Simulation summary

formula & space group & case & method & remark & result \\
\hline
monoclinic (P21/c) HfO2 with Cd on 9.38% of the cation sites and compensating vacancies on 4.69% of the O sites & - & stress-free, one quasi-random Hf29Cd3O61 cell & DFT (r2SCAN) & not checked against measurements & total energy difference with respect to the polar Pca2_1 polymorph -35.2 meV per formula unit \\
bare Mo(110) surface & - & reaction Mo(NtBu)2(NMe2)2 → Mo(NtBu)2(NMe2)* + NMe2* (Mo(NtBu)2(NMe2)2 = bis(tert-butylimido)bis(dimethylamido)molybdenum) at a full inhibitor layer of ethanol (bound by EtOH → C2H5O* + ½ H2; 5.9 per nm²), less one molecule per cell,, 10 Pa gas pressure, 1.54 nm² cell & transition-state theory on rev-vdW-DF2//r²SCAN+rVV10 & not checked against measurements; a lower path may exist; a product has no bond to the surface, and might desorb; from a constrained structure, not a true saddle; the inhibitors move aside, over an unknown barrier; the product can fall back, so it assumes a further step that takes 1 s; the reference layer relaxed to a lower form; with estimated vibrations & log10 of the site-normalized net reaction rate in s⁻¹ at 150 °C, with competing channels neglected -28.9; log10 of the site-normalized net reaction rate in s⁻¹ at 250 °C, with competing channels neglected -24.8; log10 of the site-normalized net reaction rate in s⁻¹ at 350 °C, with competing channels neglected -22.2 \\
bare Cu(100) following hydrogen adsorption, 1.0 × 10¹⁴ cm⁻² H added & - & 1.01 nm² surface cell & r²SCAN+rVV10 & this method missed its lab check on level shifts & Φ 4.59 eV; change in work function from the unmodified surface 0.00 eV \\
gas-phase dissociation c-C4H3F5⁻ (much stretched) → C4H3F4 (SMILES F[C]1CC(F)C1(F)F) + F⁻ & - & parent molecule: 1,1,2,2,3-pentafluorocyclobutane & ωB97M-V//ωB97X-D3(BJ) & not checked against measurements; the ion is at best metastable & dissociation energy at 0 K 1.36 eV \\
free-standing Hf₀.₅Zr₀.₅O₂ slab (parent phase: monoclinic P21/c, orientation: (011), cation layers: 8) & - & alternating Hf and Zr planes, +1.5% biaxial strain, clean surfaces & r²SCAN+rVV10 & not checked against measurements & average cation Bader charge in cation layer 7 (counted from the surface with the higher vacuum level) 2.65 e; average cation Bader charge in cation layer 8 (counted from the surface with the higher vacuum level) 2.60 e \\
wurtzite ZnO with Ca on 33.3% of the cation sites & - & stress-free, one quasi-random Zn32Ca16O48 cell & hybrid DFT (HSE06) & not checked against measurements & static dielectric constant perpendicular to c at fixed strain 7.99; low-frequency dielectric constant for E ∥ c, clamped cell 10.41 \\
hexagonal GaN & - & v_{Ga}-Fᵢ pair, charge +1, spin 3/2, about C3v symmetry, nucleus: Ga with 4 N at 1.94 to 1.98 Å, 4.94 Å from the atom with the most spin & hybrid DFT (HSE06) & a state with opposed spins is lower; the ground state is unsure & ⁶⁹Ga quadrupole coupling constant 10.4 MHz; asymmetry parameter η 0.00; local spin population from Voronoi analysis 0.001 electrons; spin-up minus spin-down p occupation in the atom's PAW sphere 0.001 electrons \\
amorphous In-Ga-Zn oxide (In:Ga:Zn = 2:1:1) & - & O atom (bonded to 3 In; 1.53 Å from the defect) at interstitial H (charge +1; as a hydroxyl; nearest metals Zn at 2.4 Å, Ga at 2.5 Å, In at 2.6 Å, In at 2.7 Å and In at 2.7 Å) & LAK on r²SCAN geometries & such values missed their lab check; a learned potential made the glass & ¹⁷O QCC (C_Q) 3.21 MHz \\
tBuCOOH adsorbed on amorphous SiO2 with 4.1 OH per nm² & - & molecular adsorption, coverage 0.69 nm⁻² & rev-vdW-DF2//r²SCAN+rVV10 & the same calculation in r2SCAN+rVV10 missed its lab check; one small patch, and a learned potential made the glass; the surface is metastable, as it has a lower form & E_slab+ads − E_slab − E_ads,free -1.24 eV \\
ferroelectric o-phase (Pca21) Hf₀.₅Zr₀.₅O₂ (001) layer between two grounded W (110) contacts & - & 8 cation planes thick, ordered alloy, bcc W strained to fit the film, abrupt single-domain model, polarization counted from cubic fluorite, with Ta in place of all the outermost cations and 1/2 O added for each outermost cation at its top interface, at the top electrode & RPBE on r²SCAN+rVV10 geometries & the same calculation in r2SCAN+rVV10 missed its lab check; includes any change in the interface's bonding & change in electron barrier height on polarisation reversal (pointing away from the electrode minus towards it) 0.69 eV \\
first activated complex in the rupture of the Si-O bond of the SiO₂ model cluster Si(OH)F₂-OSi(OH)₃ by H2O in aqueous medium & - & 3 further explicit waters, in pure water, associative path; at this point: Si-O forms & ωB97M-V/SMD//B3LYP-D4 & - & Wiberg bond index of the Si–O bond to the leaving group 0.73; IAO charge on the central Si atom 2.02 e; IAO atomic charge on the departing O atom -1.02 e; Wiberg bond order of the Si–O bond being formed 0.23 \\
the gas-phase ligand exchange Si(CH3)3(N(CH3)2) + Si2H6 → SiH(CH3)2(N(CH3)2) + CH3SiH2SiH3 & - & - & PBE0-D3(BJ)//ωB97X-D3(BJ) & not checked against measurements & ΔH‡(298 K) relative to separated reactants on the singlet surface 257.1 kJ mol⁻¹ \\
wurtzite CoO(0001) with 5.7 bridging OH per nm² (a model of cobalt's native oxide) & - & reaction O-H* + Ru(tmm)(CO)3 → O-Ru(CO)3(tmm·H)* (Ru(tmm)(CO)3 = tricarbonyl(trimethylenemethane)ruthenium) at a full inhibitor layer of acetylacetone (enol) (bound by Hacac + OH* → C5H7O2* + H2O; 2.8 per nm²), less one molecule per cell,, 1.40 nm² cell & rev-vdW-DF2//r²SCAN+rVV10 & not checked against measurements; from a constrained structure, not a true saddle; the true top may be higher; this method nearly closes the oxide's gap & ΔE_TS (vs. separated reactants) 1.19 eV; activation energy from the adsorbed state 1.67 eV; ΔE_TS, inhibited minus uninhibited surface, each at its best site 0.75 eV \\
complex formed between SiCl₃(CH₂CH₂CH₃) and Si(NH₂)(OSiH₃)₃ in the gas phase before they react to yield SiCl₂(NH₂)(CH₂CH₂CH₃) and SiCl(OSiH₃)₃ & - & singlet; second reactant: a molecular model of an amino group on oxide; surface modeled: silicon oxynitride & ωB97X-D3(BJ) & - & r_Si–Cl (bond formed during the reaction) 3.72 angstrom; MBO(Si–Cl) for the bond formed during the reaction 0.03 \\
ZrAl3-type Pd₃Tl & - & r2SCAN lattice parameters and atomic positions & hybrid DFT (HSE06) & - & Sharvin conductance per unit area through the (001) plane 0.201 ×10¹⁵ S/m²; Sharvin conductance per unit area through the (100) plane 0.218 ×10¹⁵ S/m²; Sharvin conductance per unit area through the (110) plane 0.212 ×10¹⁵ S/m²; Sharvin conductance per unit area through the (101) plane 0.215 ×10¹⁵ S/m²; Sharvin conductance per unit area through the (111) plane 0.213 ×10¹⁵ S/m² \\
ionization equilibrium H₂SO₄ ⇌ H⁺ + HSO₄⁻ (aqueous) & - & ligand, in any protonation state: sulfate & r²SCAN-D4/SMD//B3LYP-D4 with no outer waters and a literature proton hydration energy & the same calculation in ωB97M-V/SMD missed its lab check; the method's mean absolute error on like measurements is 3.4 log units & negative base-10 logarithm of the acid dissociation constant at 25 °C -9.0 \\
dissociation of SiI₃N(C(CH₃)(NCH₃))(CH₃)* into SiI₂N(C(CH₃)(NCH₃))(CH₃)* and I* on the Si-terminated (011) surface of MnP-type RhSi (axes b < a < c) & - & - & RPBE//rev-vdW-DF2 & not checked against measurements; a lower, chelated state may have been missed & reaction energy with each species adsorbed separately -1.64 eV \\
interstitial O in a stack of monoclinic HfO2(010) between W(110) electrodes with 5.6 more O per nm² & - & distance to the outermost electrode plane 1.5 Å, interface 1, sheet density 9.4×10¹³ cm⁻² & hybrid DFT (HSE06) & one site in one model; not checked against measurements & ΔE_f at the gate-electrode Fermi level, O₂ molecules as reference -3.79 eV \\
Mo₅Si₃ & I4/mcm & V_MoV_Si & RPBE & the same calculation in r2SCAN missed its lab check on diffusion in compounds & effective defect formation energy in the stoichiometric compound at 300 °C 2.32 eV \\
monoclinic P21/c ZrO₂(100) & - & with water at a chemical potential of -1.0 eV from a free molecule's energy at 0 K, lowest termination found & r²SCAN+rVV10 & this method missed its lab check & surface energy 1.06 J/m² \\
a-Ga₂O₃ & - & O atom (bonded to 3 Ga; 2.51 Å from the defect) at an O vacancy (charge +2; the missing O was bonded to 4 Ga; nearest metals Ga at 2.1 Å, Ga at 2.2 Å, Ga at 2.3 Å, Ga at 2.4 Å and Ga at 3.3 Å) & DFT (r2SCAN) & not checked against measurements; a learned potential made the glass; without the cell's charged background, about 0.2 eV higher per unit of positive charge; with the core hole its sign may differ & O 1s binding energy shift without final-state effects, relative to the O average in the defect-free film 0.66 eV; initial-state oxygen 1s core-electron binding energy minus that of the same atom without the defect 0.66 eV \\
InP(110) slab, initially bare, with Cl surface coverage of 12.2 atoms per square nanometre & - & reaction Cl(g) → Cl(surface), 1.47 nm² surface cell & rev-vdW-DF2//r²SCAN+rVV10 & r2SCAN+rVV10 missed its lab check on metals; a rebuilt layer, which a real surface needn't reach & mean reaction energy between zero coverage and this coverage -3.00 eV \\
free-standing monolayer 1H-MoS₂ with a 21.8°, S-S-bonded 5-7 tilt boundary and one adsorbed Ni atom & - & landing site, 120 atoms in the sheet supercell & r²SCAN+rVV10 & the cell has a second, opposite boundary & highest occupied molecular orbital (HOMO) energy with respect to the vacuum on the atom's side of the sheet -5.51 eV; absolute LUMO level on the vacuum scale, atom side -5.45 eV \\
the gas-phase reaction Si(CH3)3(OCH3) + cyclo[OSiH2OSiH2OSiH2OSiH2] → Si(CH3)3(OSiH2OSiH2OSiH2OSiH2OCH3) & - & second reactant: a molecular model of a siloxane ring of four Si; surface modeled: silica & transition-state theory with Eckart tunneling on r²SCAN-D4//ωB97X-D3(BJ) & not checked against measurements & log10 k at 100 °C (high-pressure limit, k in cm³ molecule⁻¹ s⁻¹) -32.4; log10 k at 200 °C (high-pressure limit, k in cm³ molecule⁻¹ s⁻¹) -29.2; log10 k at 300 °C (high-pressure limit, k in cm³ molecule⁻¹ s⁻¹) -27.1; log10 k at 400 °C (high-pressure limit, k in cm³ molecule⁻¹ s⁻¹) -25.5 \\
the gas-phase dissociative ionization e⁻ + GaBr2 → GaBr⁺ + Br + 2 e⁻ & - & - & r²SCAN-D4//ωB97X-D3(BJ) & not checked against measurements & 0 K thermochemical threshold energy 11.34 eV \\
isolated neutral Sr–Pd atom pair & - & energies in the center-of-mass system, collision at zero impact parameter, lowest state found & scalar-relativistic LDA & not checked against measurements & r_min at 1000 eV 0.670 angstrom; r_min at 3000 eV 0.4741 angstrom \\
gaseous AlH(OtBu) & - & name: (tert-butoxo)hydridoaluminium & binary-encounter-Bethe (BEB) theory on Hartree-Fock orbitals with an ωB97M-V threshold & not checked against measurements & total cross section for ionization by electron impact at 8 eV 0.145 Å²; total cross section for ionization by electron impact at 10 eV 0.575 Å²; total cross section for ionization by electron impact at 12 eV 0.961 Å²; total cross section for ionization by electron impact at 15 eV 2.25 Å²; total cross section for ionization by electron impact at 20 eV 5.60 Å²; total cross section for ionization by electron impact at 30 eV 10.5 Å² \\
bare Ru(0001) & - & reaction CoCp(CO)2 → C7H4CoO2* + H* (by C-H scission; CoCp(CO)2 = dicarbonyl(cyclopentadienyl)cobalt) at a full inhibitor layer of bis(dimethylamino)dimethylsilane (bound by SiMe2(NMe2)2 → SiC6H17N2* + ½ H2; 1.9 per nm²), 1.57 nm² cell & rev-vdW-DF2//r²SCAN+rVV10 & not checked against measurements; no path to this product was searched; the inhibitors move aside, over an unknown barrier & ΔE, separated reactants → adsorbed products -2.31 eV \\
F_Se–V_Se complex with both defects in the same Se plane of free-standing monolayer 2H-WSe₂ & - & - & hybrid DFT (HSE06) & such values missed their lab check & (2−/−) double acceptor level above the valence band 2.50 eV; (2−/−) double acceptor level below the conduction band -0.43 eV; absolute (-1/-2) transition level (vacuum level = 0) -2.97 eV \\
amorphous Al₂O₃ with 7.2 OH/nm² & - & reaction [C6H6N]* + MoOF4 → F* + [C6H6N]MoOF3 at a full inhibitor layer of aniline (bound by aniline + OH* → C6H6N* + H2O; 4.5 per nm²), 10 Pa gas pressure, 1.11 nm² cell & transition-state theory on HSE06-D3(BJ)//r²SCAN+rVV10 & not checked against measurements; from a constrained structure, not a true saddle; in the adsorbed product the ligand only bridges to the surface; one patch of a glass that a learned potential made; the slab has a lower form; the top may be a constrained point on the way into the layer; with estimated vibrations & log10 of the rate constant of the reverse reaction in s⁻¹ at 400 °C 3.1 \\
aqueous conversion of [Zn(C2O4)(H2O)4] (octahedral, singlet, ligand bound by 2 carboxyl O) to [Zn(C2O4)(H2O)3] (trigonal bipyramidal, singlet, ligand bound by 2 carboxyl O) & - & balanced by liquid water; ligand, in any protonation state: oxalate & LC-ωPBE-D3(BJ)/SMD//B3LYP-D4 with no outer waters & not checked against measurements & standard Gibbs free energy change at 25 °C -4.3 kJ mol⁻¹ \\
P42/nmc ZrO₂ containing 6.25 cation% Al, compensating O vacancies on 1.56% and further uncompensated O vacancies on 3.12% of the O sites & - & 0 GPa, Zr₃₀Al₂O₆₁ quasirandom supercell, single configuration & r²SCAN+rVV10 & not checked against measurements & shortest lattice parameter of the pseudocubic cell 5.055 angstrom; intermediate pseudocubic lattice parameter 5.055 angstrom; length of the longest pseudocubic cell edge 5.170 angstrom \\